Crystal	Space group	System	Method	Calculated band gap [eV]
gadolinium tantalate (GdTaO4)	P2/c, monoclinic	(010) facet, 10.9 Å thick film	DFT-PBEsol	3.3